{"formula": "decomposition of adsorbed W(CO)₆ to adsorbed W(CO)₅ and adsorbed CO on the W(110) surface", "xc": "harmonic transition-state theory on r2SCAN+rVV10//rev-vdW-DF2", "remark": "the same calculation in rev-vdW-DF2 missed its lab check on barriers; the path may rise further; only an estimate, as no saddle converged", "log10 of the forward rate constant in s⁻¹ at 200 °C": 8.6, "log10 of the forward rate constant in s⁻¹ at 300 °C": 9.1, "log10 of the forward rate constant in s⁻¹ at 400 °C": 9.5, "300 °C reverse rate constant per site at unit coverages, log10(k/s⁻¹)": -47.3, "log10 of the reactive uptake coefficient per gas-surface collision at T = 300 °C": -3.4}
{"formula": "diamond cubic silicon", "sg": "Fd3̄m", "case": "substitutional Fe (FeSi), charge +1, spin 3/2, about Cs symmetry, nucleus: Si with 4 Si at 2.32 to 2.36 Å, 3.95 Å from the atom with the most spin, mean of 2 alike", "xc": "DD-PBE0 on HSE06 geometries", "remark": "not fully relaxed; may be spin-contaminated; not a gapped ground state in this method; sensitive to the k-mesh", "atomic spin population (Voronoi partitioning) [electrons]": 0.018}
{"formula": "SiBrI₂* → SiBrI* + I* on the Si/Ti-terminated C54-TiSi₂(131) surface (lattice parameters a < b < c)", "xc": "optB88-vdW//rev-vdW-DF2", "remark": "not checked against measurements; a bond is so stretched that an adsorbate may be little more than its pieces", "reaction energy with each species adsorbed separately [eV]": -1.16}
{"formula": "the gas-phase dissociative ionization e⁻ + MoPhCl5 → MoPhCl4 + Cl⁺ + 2 e⁻", "xc": "B2GP-PLYP-D3(BJ)//ωB97X-D3(BJ)", "remark": "not checked against measurements", "minimum energy thermochemically required for the reaction at 0 K [eV]": 14.31}
{"formula": "PbS", "sg": "Fm-3m", "case": "coherent twin boundary through the anions on (111)", "xc": "DFT-r2SCAN", "dilatation normal to the fault plane [angstrom]": 0.167}
{"formula": "rutile-phase TiO₂ containing 2 In in place of Ti and 1 vacant O site per 8 formula units", "case": "Imm2 symmetry, lowest in energy of the configurations tested, relaxed at zero stress", "xc": "DFT-PBEsol", "remark": "not checked against measurements", "lowest Γ-point optical phonon frequency (23-atom cell, no LO-TO splitting) [cm^-1]": 87, "max. optical phonon freq. at Γ (23-atom cell, no NAC) [cm^-1]": 808}
{"formula": "Al(CH₃)₂Cl* + RuF₅* -> Al(CH₃)₂ClF* + RuF₄* on Al-terminated RuAl (100)", "xc": "r2SCAN+rVV10//rev-vdW-DF2", "remark": "this method puts whole depositions too far uphill", "reaction energy with each species adsorbed separately [eV]": -2.06}
{"formula": "reaction RuCp(CO)* → Ru(Cp)* + CO* on Ru(10-15)", "xc": "optB88-vdW//rev-vdW-DF2", "remark": "the same calculation in rev-vdW-DF2 missed its lab check", "activation barrier relative to the adsorbed reactant [eV]": 0.28}
{"formula": "monoclinic Zr₇As₄", "sg": "C2/m", "case": "r2SCAN-relaxed structure, b < c < a", "xc": "DFT-r2SCAN", "mean Fermi velocity vF [×10⁵ m/s]": 2.52}
{"formula": "gaseous C7H4F3 (SMILES FC(F)(F)c1cc[c]cc1)", "xc": "ωB97M-V//ωB97X-D3(BJ)", "remark": "not checked against measurements", "adiabatic electron affinity Eea [eV]": 1.64}
{"formula": "amorphous InGaZnO4 of low density (5.53 g/cm³)", "case": "O atom (neighbours Zn at 1.95 Å (which has 4 O), Zn at 1.96 Å (5 O), In at 2.21 Å (6 O), In at 2.28 Å (6 O)), defect-free, quenched sample 8", "xc": "LAK ΔSCF on r2SCAN geometries", "remark": "not checked against measurements; a learned potential made the glass", "O 1s binding energy relative to the average for oxygen in the defect-free film [eV]": -0.83}
{"formula": "surface reaction SiH₂F_ads → SiH₂_ads + F_ads on CoSi(100), Co/Si termination", "xc": "harmonic transition-state theory on optB88-vdW//rev-vdW-DF2", "remark": "the same calculation in rev-vdW-DF2 missed its lab check on barriers", "log10 of the forward rate constant in s⁻¹ at 200 °C": 7.4, "log10 of the forward rate constant in s⁻¹ at 300 °C": 8.3, "log10 of the forward rate constant in s⁻¹ at 400 °C": 8.9, "300 °C reverse rate constant per site at unit coverages, log10(k/s⁻¹)": 10.9}